Calculated properties

amorphous oxide of In and Ga in the atomic ratio 1:1, In atom (neighbours O at 2.06, 2.11, 2.14, 2.23, 2.29 and 2.40 Å; nearest metal Ga at 2.99 Å; 5.51 Å from the defect) at an O vacancy (charge +1; the missing O was bonded to 2 In and 1 Ga; nearest metals In at 2.0 Å, Ga at 3.1 Å, In at 3.1 Å, Ga at 3.2 Å and Ga at 3.2 Å); r²SCAN (remark: a learned potential made the glass; this form is never the stable one in HSE06); net s spin on the atom (in its PAW sphere): 0.002 electrons; net p spin on the atom (in its PAW sphere): 0.001 electrons; net d spin on the atom (in its PAW sphere): 0.001 electrons
beta-silicon nitride (space group P63/m, hexagonal), Mg substituting for Si paired with the N vacancy (Mg_Si–V_N), charge 0, spin 1/2, on the N site with 3 Si at a mean 1.73 Å, about Cs symmetry, nucleus: Si with 4 N at 1.72 to 1.76 Å, 4.75 Å from the atom with the most spin, mean of 2 alike; PBEsol on HSE06 geometries (remark: this charge is never the stable one); net spin on the atom (in its Voronoi cell): 0.004 electrons
alpha-cristobalite SiO2 (101) surface carrying 4.9 × 10¹⁴ single silanols/cm², band of the Si-H stretch of SiH2 bonded to two O (2 modes per cell) at the reacting site after the step O-SiH2I* + H2O → O-SiH2(OH)* + HI (earlier: SiH2I2 binds at O-H and loses I as HI), 1.6 nm² cell; rev-vdW-DF2 (remark: not checked against measurements; the product may have lower forms); infrared intensity (per cell, field normal to the surface): 50 km/mol
wz-GaN:Li,Zr with 4.17% Li and 8.33% Zr as percentages of all cation sites, stress-free, one quasi-random Ga42Zr4Li2N48 cell, single domain; DFT-LDA (remark: not checked against measurements); piezoelectric constant e33: 1.14 C/m²; piezoelectric constant e31: -0.51 C/m²; piezoelectric constant e15: -0.32 C/m²; piezoelectric constant e31,f of a clamped film: -0.88 C/m²
a-InGaZnO (In:Ga:Zn = 3:1:1), O atom (neighbours Ga at 2.10 Å (which has 5 O), In at 2.16 Å (6 O), In at 2.17 Å (6 O), In at 2.28 Å (4 O); 3.08 Å from the defect) at an O vacancy (charge +1; the missing O was bonded to 4 In; nearest metals In at 2.1 Å, In at 2.2 Å, In at 2.6 Å, In at 2.6 Å and In at 3.7 Å); r²SCAN (remark: not checked against measurements; a learned potential made the glass; it may ionize in a larger cell; this form is never the stable one in HSE06); isotropic ¹⁷O hyperfine coupling: -59.0 MHz; principal ¹⁷O hyperfine value (smallest in size): -51.3 MHz; principal ¹⁷O hyperfine value (middle in size): -51.6 MHz; principal ¹⁷O hyperfine value (largest in size): -73.9 MHz
a-InGaZnO (In:Ga:Zn = 10:1:1), In atom (bonded to 6 O; to 5 O without the defect; 2.94 Å from the defect) at an O vacancy holding two H (charge +2; as one H on metal and a hydroxyl; the missing O was bonded to 3 In and 1 Zn; nearest metals In at 1.9 Å, In at 2.3 Å, Zn at 2.6 Å, In at 2.8 Å and In at 3.4 Å); HSE06 on r2SCAN geometries (remark: such values missed their lab check, which had only other elements; a learned potential made the glass); quadrupole coupling C_Q of ¹¹⁵In: -232 MHz
amorphous In-Ga-Zn oxide (In:Ga:Zn = 1:3:6), In atom (bonded to 6 O; to 5 O without the defect; 2.80 Å from the defect) at interstitial H (charge -1; as a hydroxyl; nearest metals Zn at 2.4 Å, Zn at 2.7 Å, In at 2.7 Å, In at 2.7 Å and In at 2.8 Å); r²SCAN (remark: not checked against measurements; a learned potential made the glass; metals trap two of the electrons, and in HSE06 such forms are almost never as stable as charge +1; includes a lasting rearrangement of the glass; without the cell's charged background, about 0.2 eV higher per unit of positive charge; with the core hole its sign may differ); initial-state In 1s binding-energy shift (relative to its element's mean in the defect-free film): -0.02 eV; initial-state In 1s binding-energy shift (relative to the same atom without the defect): 0.03 eV
CH3C(C)C(CH2)CH2(ads) → CH2CCH2(ads) + CH3CC(ads) on RuAl(100) with Al termination; rev-vdW-DF2 (remark: this method missed its lab check); activation barrier from the adsorbed reactant: 1.67 eV
polar orthorhombic (Pca21) HfO2 with Sc on 6.25% of the cation sites and compensating vacancies on 1.56% of the O sites, (001) film at +2% biaxial strain, one quasi-random Hf30Sc2O63 cell, single domain, axis 1 the long one and 3 along the polarization as counted from fluorite; r²SCAN (remark: not checked against measurements); piezoelectric constant d33,f of a clamped film (along its normal): -5.20 pm/V
single gas-phase pair of neutral Ar and Cr atoms, lowest electronic state found, relative to the separate atoms; scalar-relativistic CCSD(T) (remark: not checked against measurements); interaction energy (2 Å apart): 1.798 eV; interaction energy (2.2 Å apart): 0.882 eV; interaction energy (2.4 Å apart): 0.465 eV; interaction energy (2.6 Å apart): 0.264 eV; interaction energy (2.8 Å apart): 0.157 eV; interaction energy (3 Å apart): 0.095 eV
step in which adsorbed CHC(O)O and adsorbed O react to give adsorbed CC(O)O and adsorbed OH on Ru(10-15); rev-vdW-DF2; C-H distance in the transition state (breaking bond): 1.46 Å; H-O distance in the transition state (forming bond): 1.28 Å; magnitude of the transition state's imaginary frequency (rigid slab): 1656 cm-1; net Bader charge on the adsorbate in the transition state: -1.81 e; zero-point correction to the forward barrier: -0.14 eV
monoclinic (P21/c) Hf0.5Zr0.5O2 with Bi on 12.5% of the cation sites and compensating vacancies on 3.12% of the O sites, stress-free, one quasi-random Hf14Zr14Bi4O62 cell; r2SCAN+rVV10; density: 8.070 g/cm³; effective polar phonon frequency: 315 cm-1
gaseous tetrakis(ethylmethylamido)hafnium (Hf(NEtMe)4), Hf atom (bonded to 4 N), isolated molecule; PBEsol ΔSCF on r2SCAN+rVV10 geometries (remark: its lab check passed, but lacked some of these elements; its calibration, in a metal, may not carry over; less sure for a transition metal in a compound); core-level Hf 4f7/2 binding energy (from the vacuum level, calibrated to one measured line): 19.86 eV
initially bare AlN(10-10), after replacing 2.2 N per nm² by 3 Br each, reaction N(surface) + 3 HBr(g) → 3 Br(surface) + NH3(g), 0.93 nm² cell; r2SCAN+rVV10 (remark: not checked against measurements); mean reaction energy (from zero up to this coverage): -4.93 eV; mean reaction energy (from 1.1 per nm² up to this coverage): -4.66 eV
a-InGaZnO4 (cooling rate 3 K/ps), In atom (bonded to 6 O; 2.75 Å from the defect) at interstitial H (charge +1; as a hydroxyl; nearest metals Zn at 2.6 Å, Ga at 2.6 Å, Zn at 2.7 Å, In at 2.8 Å and In at 3.2 Å); r²SCAN (remark: not checked against measurements; a learned potential made the glass; includes a lasting rearrangement of the glass; without the cell's charged background, about 0.2 eV higher per unit of positive charge; with the core hole its sign may differ); initial-state In 1s binding-energy shift (relative to its element's mean in the defect-free film): 0.00 eV; initial-state In 1s binding-energy shift (relative to the same atom without the defect): -0.10 eV
Cu(P(CH3)3) adsorbed on Al-terminated θ-CuAl2(001); optB88-vdW//rev-vdW-DF2 (remark: the same calculation in rev-vdW-DF2 missed its lab check); formation energy (against Cu(s), CH4(g), PH3(g) and H2(g)): 0.03 eV
gas-phase reaction TiCpH(NMe2)2 → TiCp(NMe2) + HNMe2; ωB97M(2)//PBE0-D3(BJ) (remark: not checked against measurements); reaction enthalpy at 298 K: 210.7 kJ/mol
rutile-phase TiO2, (111) film at +3% biaxial strain, space group Cc, the ideal rutile cell's axes a ≤ b, single domain at 0 K and fixed strain; DFT-LDA (remark: the same calculation in r2SCAN+rVV10 missed its lab check; functionals disagree on how polar it is; the cell is polar, so this may be a frozen ferroelectric's response; r2SCAN+rVV10 missed a lab check of how strain shifts anatase's soft mode; undoped rutile TiO2 comes out much too soft); polarization induced by 1 MV/cm (normal to the film, in the softer sense): 20.51 μC/cm²; energy density stored at 1 MV/cm (normal to the film, in the softer sense): 9.00 J/cm³
amorphous oxide of In and Ga in the atomic ratio 1:2, Ga atom (bonded to 4 O; to 5 O without the defect; 2.49 Å from the defect) at an O vacancy holding two H (charge +2; as one H on metal and a hydroxyl; the missing O was bonded to 1 In and 2 Ga; nearest metals Ga at 1.8 Å, In at 2.1 Å, Ga at 2.2 Å, In at 3.3 Å and Ga at 3.6 Å); r²SCAN (remark: not checked against measurements; a learned potential made the glass; the structure isn't a minimum in HSE06; without the cell's charged background, about 0.2 eV higher per unit of positive charge; with the core hole its sign may differ); initial-state Ga 1s binding-energy shift (relative to its element's mean in the defect-free film): -0.06 eV; initial-state Ga 1s binding-energy shift (relative to the same atom without the defect): 0.16 eV
oxygen interstitial defect in amorphous In-Ga-Zn oxide of metal composition In:Ga:Zn = 1:1:2, at a site where it rests at charge 0 as a peroxide ion, with O bonded to Zn at 1.98 Å, In at 2.30 Å, In at 2.33 Å, and O bonded to Zn at 2.05 Å, Zn at 2.30 Å; HSE06 (relaxed in HSE06) (remark: a learned potential made the glass; not checked against measurements, and a related check on crystals missed; one site in one model); effective correlation energy U: -0.47 eV
polar orthorhombic (Pca21) Hf0.5Zr0.5O2 with Ca on 3.12% of the cation sites and compensating vacancies on 1.56% of the O sites, stress-free, one quasi-random Zr16Hf15CaO63 cell; r²SCAN; mean static permittivity (at fixed strain): 23.8; static permittivity along the long axis a (at fixed strain): 20.5; static permittivity along b (at fixed strain): 25.2; static permittivity along the polar axis c (at fixed strain): 25.5
titanium digermanide (space group Fddd, orthorhombic), slip along [010] on the (101) plane, between atomic planes 1.03 Å apart, axes b < a < c; RPBE on r2SCAN geometries (remark: not checked against measurements); unstable stacking fault energy (also relaxed sideways): 1455 mJ/m²
MoO2Cl2 adsorbed on diamond(100)-(2×1), with one H on each dimer atom, coverage 0.99 per nm², intact; r2SCAN+rVV10 (remark: not checked against measurements); adsorption energy (negative if bound): -0.38 eV
amorphous HfO2 film on amorphous In3GaZn2O8, In atom (bonded to 5 O at 2.04 to 2.23 Å; 2.4 Å from the defect's centre; 2.5 Å into the amorphous In3GaZn2O8 from the interface) at an O vacancy (charge +2; 1.6 Å into the amorphous In3GaZn2O8 from the interface) in a stack; r2SCAN ΔSCF on HSE06 geometries (remark: atoms' shifts narrowly missed their lab check; one small model of the interface; includes a wider rearrangement of the stack); core-level In 3d binding-energy shift (relative to the same atom without the defect): 0.64 eV
Al-substituted polar orthorhombic Hf0.5Zr0.5O2 with Al on 6.25% of cation sites and 1.56% of the O sites vacant to compensate it, clamped to the polar phase's (001) plane at -1% biaxial strain, in its own lowest orientation, one quasi-random Hf15Zr15Al2O63 cell; GGA-PBEsol (remark: not checked against measurements); shortest edge of the pseudocubic cell: 4.964 Å; middle edge of the pseudocubic cell: 5.075 Å; longest edge of the pseudocubic cell: 5.178 Å
rock-salt magnesia, interstitial Ar atom (Ar_i); r2SCAN with HSE06 band edges (remark: the carriers may be the host's own; a lower state may be missing; the guest may have taken a host atom's site); zero phonon line (hole capture at charge +1): 3.56 eV; relaxation energy (hole capture at charge +1): 2.98 eV; mean phonon energy (hole capture at charge +1): 45 meV; lower bound on the Huang Rhys factor (hole capture at charge +1): 66.1; classical barrier to nonradiative capture (hole capture at charge +1): 0.03 eV
single gas-phase pair of neutral Mg and Mo atoms, lowest electronic state found, spin-unrestricted; scalar-relativistic Hartree-Fock (remark: unlike r2SCAN's); net number of unpaired spins (0.2 Å apart): 4; net number of unpaired spins (1.5 Å apart): 6; net number of unpaired spins (1.6 Å apart): 6; net number of unpaired spins (1.8 Å apart): 6; net number of unpaired spins (2 Å apart): 6
bare TiN(100), C atom (in C3H9Si; bonded to 3 H and Si; one of 3 alike) of the adsorbed product of the step SiMe3(NMe2) → SiMe3* + NMe2*, coverage 0.86 per nm²; r2SCAN ΔSCF on r2SCAN+rVV10 geometries (remark: not checked against measurements; the product may have lower forms; the hole is probably overscreened in this small cell); core-level C 1s binding-energy shift (relative to C bonded to 3 H and Si in gaseous SiMe3(NMe2), after adding the adsorbate-free surface's work function): -1.61 eV; final-state (screening) part of the C 1s shift (relative to C bonded to 3 H and Si in gaseous SiMe3(NMe2), after adding the adsorbate-free surface's work function): -2.06 eV
Gd-doped layered hexagonal AlN (8.33% of cation sites, layers held flat), clamped to the wurtzite phase's (0001) plane at 0% biaxial strain, one quasi-random Al44Gd4N48 cell; r2SCAN+rVV10; mean Bader charge of Al: 2.52 e; mean Bader charge of Gd: 1.83 e; mean Bader charge of N: -2.46 e
ScBr2/Al3Sc(111) with mixed Al/Sc termination; rev-vdW-DF2; shortest bond from adsorbate Sc to surface Al: 2.71 Å; shortest bond from adsorbate Sc to surface Sc: 3.64 Å; shortest bond from adsorbate Br to surface Sc: 2.80 Å; Sc-Br bond length within the adsorbate: 2.59 Å
a single W adatom on one layer of pseudomorphic Nb on Mo(110); r2SCAN+rVV10 (remark: the added element's arrangement is assumed); distance to the nearest Nb atom (at its lowest site): 2.48 Å; height above the clean surface's outermost atom (at its lowest site): 1.84 Å; Bader charge (at its lowest site): -0.60 e; magnitude of its Hirshfeld spin moment (at its lowest site): 0.00 μB
palladium monosilicide (space group Pnma, orthorhombic), Si vacancy (V_Si); r2SCAN + transition-state theory with r2SCAN vibrations (remark: this method missed its lab check on diffusion in compounds); log10 of the defect's own diffusion coefficient in cm²/s at 300 °C (along a): -11.0